- ZrTa3Al2 [Fmm2]: hybrid DFT (HSE06) average volume per atom 17.8 Å³/atom